We ran r²SCAN on a Zn atom (bonded to 4 O; 3.38 Å from the defect) at an O vacancy holding one H (charge +1; as H on metal; the missing O was bonded to 2 In and 1 Zn; nearest metals In at 2.1 Å, In at 2.1 Å, Zn at 2.7 Å, Zn at 3.6 Å and Zn at 3.6 Å) in amorphous InGaZnO4 of low density (5.53 g/cm³) (remark: not checked against measurements; a learned potential made the glass; without the cell's charged background, about 0.2 eV higher per unit of positive charge; with the core hole its sign may differ) and found that its initial-state Zn 1s core-level binding energy shift relative to the Zn average in the defect-free film is -0.28 eV and its initial-state ΔBE(Zn 1s) vs. the same atom without the defect is 0.05 eV.
When a Zn atom (bonded to 4 O; to 5 O without the defect; 2.39 Å from the defect) at an O vacancy (charge 0; the missing O was bonded to 4 Zn; nearest metals Zn at 1.5 Å, Zn at 1.8 Å, Zn at 2.0 Å, Zn at 2.4 Å and Zn at 3.2 Å) in amorphous InZnO_x (In/Zn = 1/5) is calculated with r²SCAN (remark: not checked against measurements; a learned potential made the glass; with the core hole its sign may differ), the initial-state Zn 1s core-level binding energy shift relative to the Zn average in the defect-free film is 0.27 eV and the initial-state ΔBE(Zn 1s) vs. the same atom without the defect is 0.49 eV.
When a Zn atom (neighbours O at 1.86, 1.91 and 1.97 Å; nearest metal Zn at 2.72 Å; 2.33 Å from the defect) at an O vacancy (charge +2; the missing O was bonded to 1 In, 1 Ga and 2 Zn; nearest metals Zn at 2.0 Å, Zn at 2.3 Å, In at 2.6 Å, Ga at 2.6 Å and In at 3.3 Å) in a-In–Ga–Zn–O with cation ratio In:Ga:Zn = 3:1:2 is calculated with r²SCAN (remark: not checked against measurements; a learned potential made the glass; without the cell's charged background, about 0.2 eV higher per unit of positive charge; with the core hole its sign may differ), the initial-state Zn 1s core-level binding energy shift relative to the Zn average in the defect-free film is 1.21 eV and the initial-state ΔBE(Zn 1s) vs. the same atom without the defect is 0.72 eV.
When a Zn atom (bonded to 4 O; 2.59 Å from the defect) at interstitial H (charge +1; as a hydroxyl; nearest metals Ga at 2.5 Å, Zn at 2.6 Å, Zn at 2.6 Å, Ga at 2.7 Å and In at 2.7 Å) in a-In–Ga–Zn–O with cation ratio In:Ga:Zn = 1:1:2 is calculated with r²SCAN (remark: not checked against measurements; a learned potential made the glass; without the cell's charged background, about 0.2 eV higher per unit of positive charge; with the core hole its sign may differ), the initial-state Zn 1s core-level binding energy shift relative to the Zn average in the defect-free film is -0.24 eV and the initial-state ΔBE(Zn 1s) vs. the same atom without the defect is 0.36 eV.
We ran r²SCAN on a Zn atom (bonded to 4 O; 3.72 Å from the defect) at interstitial H (charge +1; as a hydroxyl; nearest metals Zn at 2.4 Å, Zn at 2.4 Å, In at 2.7 Å, In at 2.8 Å and In at 2.8 Å) in a-In–Ga–Zn–O with cation ratio In:Ga:Zn = 2:1:3 (remark: not checked against measurements; a learned potential made the glass; without the cell's charged background, about 0.2 eV higher per unit of positive charge; with the core hole its sign may differ) and found that its initial-state Zn 1s core-level binding energy shift relative to the Zn average in the defect-free film is 0.22 eV and its initial-state ΔBE(Zn 1s) vs. the same atom without the defect is 0.10 eV.
When a Zn atom (bonded to 4 O; 3.44 Å from the defect) at an O vacancy holding one H (charge -1; as H on metal; the missing O was bonded to 1 In, 1 Ga and 2 Zn; nearest metals Zn at 1.6 Å, In at 1.6 Å, Zn at 2.1 Å, Zn at 2.4 Å and Ga at 2.9 Å) in amorphous In-Ga-Zn oxide (In:Ga:Zn = 1:1:4) is calculated with r²SCAN (remark: not checked against measurements; a learned potential made the glass; it may ionize in a larger cell; metals trap two of the electrons, and in HSE06 such forms are almost never as stable as charge +1; without the cell's charged background, about 0.2 eV higher per unit of positive charge; with the core hole its sign may differ), the initial-state Zn 1s core-level binding energy shift relative to the Zn average in the defect-free film is 0.31 eV and the initial-state ΔBE(Zn 1s) vs. the same atom without the defect is 0.20 eV.
We ran r²SCAN on a Zn atom (bonded to 4 O; 2.13 Å from the defect) at an O vacancy holding one H (charge -1; as H on metal; the missing O was bonded to 2 In and 1 Zn; nearest metals In at 1.9 Å, Zn at 2.1 Å, In at 2.2 Å, In at 3.2 Å and Zn at 3.6 Å) in amorphous InZnO_x (In/Zn = 1/1) (remark: not checked against measurements; a learned potential made the glass; the structure isn't a minimum in HSE06; it may ionize in a larger cell; metals trap two of the electrons, and in HSE06 such forms are almost never as stable as charge +1; without the cell's charged background, about 0.2 eV higher per unit of positive charge; with the core hole its sign may differ) and found that its initial-state Zn 1s core-level binding energy shift relative to the Zn average in the defect-free film is -0.15 eV and its initial-state ΔBE(Zn 1s) vs. the same atom without the defect is 0.03 eV.
When a Zn atom (bonded to 4 O; 2.83 Å from the defect) at an O vacancy (charge 0; the missing O was bonded to 1 In, 1 Ga and 2 Zn; nearest metals In at 1.5 Å, Ga at 1.8 Å, Zn at 1.8 Å, Zn at 2.8 Å and Ga at 3.7 Å) in amorphous In-Ga-Zn oxide (In:Ga:Zn = 2:1:1) is calculated with r²SCAN (remark: not checked against measurements; a learned potential made the glass; with the core hole its sign may differ), the initial-state Zn 1s core-level binding energy shift relative to the Zn average in the defect-free film is 0.18 eV and the initial-state ΔBE(Zn 1s) vs. the same atom without the defect is 0.08 eV.
We ran r²SCAN on a Zn atom (bonded to 3 O; to 4 O without the defect; 2.25 Å from the defect) at interstitial H (charge -1; as a hydroxyl; nearest metals Zn at 2.2 Å, Zn at 2.3 Å, Zn at 2.4 Å, Zn at 2.6 Å and In at 2.8 Å) in amorphous InZnO_x (In/Zn = 1/3) (remark: not checked against measurements; a learned potential made the glass; it may ionize in a larger cell; metals trap two of the electrons, and in HSE06 such forms are almost never as stable as charge +1; without the cell's charged background, about 0.2 eV higher per unit of positive charge; with the core hole its sign may differ) and found that its initial-state Zn 1s core-level binding energy shift relative to the Zn average in the defect-free film is 0.83 eV and its initial-state ΔBE(Zn 1s) vs. the same atom without the defect is 0.58 eV.
We ran r²SCAN on a Zn atom (bonded to 4 O; 3.75 Å from the defect) at an O vacancy (charge 0; the missing O was bonded to 1 In, 1 Ga and 1 Zn; nearest metals Zn at 1.7 Å, In at 1.8 Å, Ga at 2.4 Å, Zn at 2.9 Å and In at 3.2 Å) in amorphous In-Ga-Zn oxide (In:Ga:Zn = 2:1:2) (remark: not checked against measurements; a learned potential made the glass; with the core hole its sign may differ) and found that its initial-state Zn 1s core-level binding energy shift relative to the Zn average in the defect-free film is 0.36 eV and its initial-state ΔBE(Zn 1s) vs. the same atom without the defect is 0.24 eV.
When a Zn atom (bonded to 5 O; to 4 O without the defect; 3.91 Å from the defect) at an O vacancy (charge 0; the missing O was bonded to 1 In, 1 Ga and 1 Zn; nearest metals Zn at 1.5 Å, Ga at 1.6 Å, In at 2.5 Å, Ga at 3.1 Å and Ga at 3.1 Å) in a-In–Ga–Zn–O with cation ratio In:Ga:Zn = 1:3:2 is calculated with r²SCAN (remark: not checked against measurements; a learned potential made the glass; with the core hole its sign may differ), the initial-state Zn 1s core-level binding energy shift relative to the Zn average in the defect-free film is -0.33 eV and the initial-state ΔBE(Zn 1s) vs. the same atom without the defect is -0.04 eV.
When a Zn atom (bonded to 4 O; 3.98 Å from the defect) at interstitial H (charge -1; as H on metal; nearest metals Zn at 1.7 Å, Zn at 1.9 Å, Ga at 2.4 Å, Ga at 3.2 Å and Zn at 3.3 Å) in amorphous GaZnO_x (Ga/Zn = 1/1) is calculated with r²SCAN (remark: not checked against measurements; a learned potential made the glass; usually not the lowest form at this charge; without the cell's charged background, about 0.2 eV higher per unit of positive charge; with the core hole its sign may differ), the initial-state Zn 1s core-level binding energy shift relative to the Zn average in the defect-free film is 0.08 eV and the initial-state ΔBE(Zn 1s) vs. the same atom without the defect is 0.10 eV.